Computed values

Formula, System, Theory, Remark, Result
Mo diffusion along the Σ13 (31-40)[0001] symmetric tilt grain boundary in hcp Ru, -, PBEsol, the same calculation in r2SCAN missed its lab check, "activation energy for diffusion along [0001] (including any defect formation energy) 3.27 eV; activation energy for diffusion along [5-720] (including any defect formation energy) 3.29 eV; activation energy in the easiest direction minus the bulk value -2.28 eV; Qgb − Qv + E_seg (minimum over directions, E_seg < 0 for segregation) -2.72 eV"
intergranular diffusion of H along the Σ5 (210)[001] symmetrical tilt boundary in fcc Au, -, PBEsol, the same calculation in r2SCAN missed its lab check, "activation energy for diffusion along [001] (including any defect formation energy) 0.15 eV; activation energy for diffusion along [1-20] (including any defect formation energy) 0.18 eV; activation energy in the easiest direction minus the bulk value 0.03 eV; Qgb − Qv + E_seg (minimum over directions, E_seg < 0 for segregation) -0.35 eV"
F diffusion along the Σ9 (221)[1-10] symmetric tilt grain boundary in fcc Rh, -, RPBE, the same calculation in r2SCAN missed its lab check, "activation energy for diffusion along [1-10] (including any defect formation energy) 0.56 eV; activation energy for diffusion along [11-4] (including any defect formation energy) 1.97 eV; activation energy in the easiest direction minus the bulk value -1.76 eV; Qgb − Qv + E_seg (minimum over directions, E_seg < 0 for segregation) -2.90 eV"
B diffusing along the Σ11 (113)[1-10] STGB of fcc Ir, -, PBEsol, the same calculation in r2SCAN missed its lab check, "activation energy for diffusion along [1-10] (including any defect formation energy) 2.39 eV; activation energy for diffusion along [33-2] (including any defect formation energy) 2.81 eV; activation energy in the easiest direction minus the bulk value -0.11 eV; Qgb − Qv + E_seg (minimum over directions, E_seg < 0 for segregation) -1.37 eV"
Zn migration along the N-terminated Rh(111)/TiN(111) coincidence interface, "matched at 16:13 surface cells, rotated by 13.9°, TiN strained by -0.4% and -0.4%", r2SCAN, this method missed its lab check; an idealized interface, "activation energy for diffusion along [-101] (including any defect formation energy) 2.02 eV; activation energy for diffusion along [1-21] (including any defect formation energy) 2.02 eV; activation energy in the easiest direction minus the bulk value -1.46 eV; Qgb − Qv + E_seg (minimum over directions, E_seg < 0 for segregation) -1.84 eV"
interfacial diffusion of Mn at the Cu(111)/Mo(110) coincidence interface, "matched at 10:8 surface cells, rotated by 5.3°, Mo strained by 0.3% and -1.7%", PBEsol, the same calculation in r2SCAN missed its lab check; an idealized interface, "activation energy for diffusion along [-101] (including any defect formation energy) 1.89 eV; activation energy for diffusion along [1-21] (including any defect formation energy) 1.89 eV; activation energy in the easiest direction minus the bulk value -0.14 eV; Qgb − Qv + E_seg (minimum over directions, E_seg < 0 for segregation) -0.38 eV"
B migration along the N-terminated Cu(111)/TiN(111) coincidence interface, "matched at 4:3 surface cells, rotated by 30°, TiN strained by -2.4% and -2.4%", RPBE, the same calculation in r2SCAN missed its lab check; an idealized interface, "activation energy for diffusion along [-101] (including any defect formation energy) 0.82 eV; activation energy for diffusion along [1-21] (including any defect formation energy) 0.82 eV; activation energy in the easiest direction minus the bulk value -0.06 eV; Qgb − Qv + E_seg (minimum over directions, E_seg < 0 for segregation) -1.47 eV"
S migration along the N-terminated Ir(111)/TiN(111) coincidence interface, "matched at 16:13 surface cells, rotated by 13.9°, TiN strained by 0.8% and 0.8%", PBEsol, the same calculation in r2SCAN missed its lab check; an idealized interface, "activation energy for diffusion along [-101] (including any defect formation energy) 1.50 eV; activation energy for diffusion along [1-21] (including any defect formation energy) 1.50 eV; activation energy in the easiest direction minus the bulk value -1.51 eV; Qgb − Qv + E_seg (minimum over directions, E_seg < 0 for segregation) -4.12 eV"
Mg diffusion along the Σ3(111)[1-10] symmetric tilt GB in bcc Mo, -, PBEsol, the same calculation in r2SCAN missed its lab check, "activation energy for diffusion along [1-10] (including any defect formation energy) 2.55 eV; activation energy for diffusion along [11-2] (including any defect formation energy) 2.55 eV; activation energy in the easiest direction minus the bulk value -1.60 eV; Qgb − Qv + E_seg (minimum over directions, E_seg < 0 for segregation) -2.10 eV"
H diffusion along the coincidence interface of Mo(110) with bcc Ta(110), "matched at 9:8 surface cells, rotated by 19.5°, Ta strained by 1.1% and 1.1%", RPBE, the same calculation in r2SCAN missed its lab check; an idealized interface; the defect probably lies lower away from the interface; an atom of the conductor has entered the other material, "activation energy for diffusion along [-111] (including any defect formation energy) 0.29 eV; activation energy for diffusion along [1-12] (including any defect formation energy) 0.29 eV; activation energy in the easiest direction minus the bulk value 0.13 eV; Qgb − Qv + E_seg (minimum over directions, E_seg < 0 for segregation) -0.24 eV"
Zn diffusion along the coincidence interface of Cu(111) with Al-terminated α-Al2O3(0001), "matched at 13:4 surface cells, rotated by 13.9°, Al2O3 strained by -4.2% and -4.2%", RPBE, "the same calculation in r2SCAN missed its lab check; an idealized interface; metastable, as the host can rebuild around the defect; the cell's two interfaces act on each other across the thin layer", "activation energy for diffusion along [-101] (including any defect formation energy) 1.32 eV; activation energy for diffusion along [1-21] (including any defect formation energy) 1.32 eV; activation energy in the easiest direction minus the bulk value -0.32 eV; Qgb − Qv + E_seg (minimum over directions, E_seg < 0 for segregation) -0.87 eV"
Sc diffusion along the coincidence interface of Rh(111) with O-terminated α-quartz SiO2(0001), "matched at 13:4 surface cells, rotated by 13.9°, SiO2 strained by -1.5% and -1.5%", RPBE, "the same calculation in r2SCAN missed its lab check; an idealized interface; metastable, as the host can rebuild around the defect", "activation energy for diffusion along [-101] (including any defect formation energy) 1.54 eV; activation energy for diffusion along [1-21] (including any defect formation energy) 1.54 eV; activation energy in the easiest direction minus the bulk value -1.70 eV; Qgb − Qv + E_seg (minimum over directions, E_seg < 0 for segregation) -4.38 eV"
intergranular diffusion of Ta along the Σ5 (210)[001] symmetrical tilt boundary in fcc Cu, -, RPBE, the same calculation in r2SCAN missed its lab check; may depend on the cell's width, "activation energy for diffusion along [001] (including any defect formation energy) 0.98 eV; activation energy in the easiest direction minus the bulk value -0.78 eV; Qgb − Qv + E_seg (minimum over directions, E_seg < 0 for segregation) -1.14 eV"
Si diffusing along the Σ11 (113)[1-10] STGB of fcc Al, -, r2SCAN, this method missed its lab check, "activation energy for diffusion along [1-10] (including any defect formation energy) 1.00 eV; activation energy for diffusion along [33-2] (including any defect formation energy) 1.37 eV; activation energy in the easiest direction minus the bulk value -0.35 eV; Qgb − Qv + E_seg (minimum over directions, E_seg < 0 for segregation) -0.51 eV"
Cu diffusion along the coincidence interface of Ir(111) with O-terminated α-quartz SiO2(0001), "matched at 13:4 surface cells, rotated by 13.9°, SiO2 strained by -0.4% and -0.4%", PBEsol, the same calculation in r2SCAN missed its lab check; an idealized interface, "activation energy for diffusion along [-101] (including any defect formation energy) 1.05 eV; activation energy for diffusion along [1-21] (including any defect formation energy) 1.05 eV; activation energy in the easiest direction minus the bulk value -3.31 eV; Qgb − Qv + E_seg (minimum over directions, E_seg < 0 for segregation) -4.29 eV"
Si diffusion along the coincidence interface of Mo(001) with TiN(001), "matched at 8:9 surface cells, rotated by 45°, TiN strained by -0.7% and -0.7%", PBEsol, the same calculation in r2SCAN missed its lab check; an idealized interface, "activation energy for diffusion along [010] (including any defect formation energy) 3.58 eV; activation energy for diffusion along [-100] (including any defect formation energy) 3.58 eV; activation energy in the easiest direction minus the bulk value -0.50 eV; Qgb − Qv + E_seg (minimum over directions, E_seg < 0 for segregation) -2.26 eV"